First-principles data

[HSE06, with the vacuum from r2SCAN+rVV10] PbHg(BO3)2(10-14) surface [R-3]: ionisation energy by HSE06 = 7.90 eV, electron affinity by HSE06 = 5.77 eV
[r2SCAN+rVV10] Hf2Pb intermetallic [I4/mmm], (103) surface: work function = 4.23 eV
[HSE06 with charged-cell correction] aluminum-doped 4H-SiC with a doping concentration of 10^20.25 cm⁻³, grown at 2100 °C, an anion share of 1 and a hydrogen pressure of 10^−1 bar (remark: hydrogen from H2 or its compound with the anion, whichever gives it the lower chemical potential): acceptor level = 0.213 eV
[DD-RSH-CAM with spin-orbit coupling] LiMgI3 (lithium magnesium iodide) [P-31m]: calculated band gap = 5.12 eV
[r2SCAN+rVV10] AgBiO2 (silver bismuth oxide) [P21/m]: energy of formation = -0.88 eV/atom
[r2SCAN] Th2N2ICl [P4mm]: density = 7.77 g/cm³, energy above competing phases = 26 meV/atom, cohesive energy = 6.22 eV/atom
[r2SCAN] IrInSn intermetallic [F-43m]: volume = 21.3 Å³/atom
[GW (G0W0@r2SCAN)] CsLaCdS3 (cesium lanthanum cadmium sulfide) [Cmcm]: calculated band gap = 4.09 eV
[r2SCAN] NiRuP [F-43m]: calculated band gap = 0.00 eV
[PBE] RuAl containing 1.3% gold in place of ruthenium: antiphase boundary energy on the glide plane = 753 mJ/m², antiphase boundary energy on the cross-slip plane = 1013 mJ/m², change of the lattice constant by the solute = 0.107 %, site-exchange energy = 3.15 eV
[r2SCAN+rVV10] zinc sulphate [Pnma]: calculated least direct gap = 4.90 eV
[r2SCAN] CoAl3O6 (cobalt aluminum oxide) [P2]: shear modulus = 166 GPa, Young's modulus = 411 GPa
[PBEsol] 10 µm thick 2H-AlGa3N4 layer with a doping concentration of 2 × 10¹⁵ cm⁻³: energy above the binaries = 4.1 meV per atom
[r2SCAN+D4] Te4O9 [R-3]: energy of formation = -1.08 eV/atom
[r2SCAN+rVV10] TlBiF8 [P-1]: volume = 13.8 Å³/atom
[our DFT code (r2SCAN)] WSe2 with 10^17.5 niobium dopant atoms per cubic centimetre, synthesized at 1100 °C with the anion share set to 0.12: log10 of the holes per cm³ = 17.36, acceptor level = 0.0823 eV, log10 of the solubility per cm³ = 21.08, supersaturation = -1.55 eV
[VASP (PBEsol)] GaSb with 10^20.3 beryllium dopant atoms per cubic centimetre, synthesized at 600 °C with the anion share set to 1: log10 of the holes per cm³ = 20.30, supersaturation = -0.122 eV
[r2SCAN+rVV10] Ca2NiPd intermetallic [Fm-3m]: energy of formation = -0.24 eV/atom
[r2SCAN+rVV10] SnSiO4 [Cmcm]: hole mass in the heaviest direction = 3.29 mₑ, holes' distance to the next band at their edge = 0.61 eV, electrons' least distance to the next band, among the states near their edge = 3.76 eV, holes' least distance to the next band, among the states near their edge = 0.36 eV
[r2SCAN] Na2CaMg [P4mm]: density = 1.33 g/cm³, energy above competing phases = 38 meV/atom, cohesive energy = 1.50 eV/atom, states at Fermi level = 0.61 per eV per atom
[r2SCAN] Ca(HF)(AsF6)2 [P21/c]: net moment = 0.00 μB/atom
[r2SCAN+rVV10] BaCaRuSi (barium calcium ruthenium silicide) [P4/nmm], (001) surface: surface energy = 0.38 J/m2
[r2SCAN] Th2GaAs (thorium gallium arsenide) [P4/mmm]: density = 9.08 g/cm³, energy above competing phases = 62 meV/atom, cohesive energy = 5.44 eV/atom, states at Fermi level = 0.42 per eV per atom
[PBE] Cs2Ni4As3P(001) surface [P4mm], spin polarisation off: surface energy = 0.25 J/m2